Calculations on Ta₃Mn₈Al in P3m1, no. 156 with r2SCAN yield a formation energy per atom of -0.1 eV atom⁻¹.